Calculations on substitutional Au in Si (charge 0, spin 1/2, about C1 symmetry, nucleus: Si with 3 Si at 2.33 to 2.36 Å and 1 Au at 2.44 Å, with the most spin) with r²SCAN on HSE06 geometries (remark: not the lowest state that a search found; the ground state is unsure; the isotropic part lacks core polarization) yield a ²⁹Si Fermi contact term of -101 MHz and a ²⁹Si anisotropic HFCC A_aniso (A∥ = A_iso + 2A_aniso) of -24.8 MHz.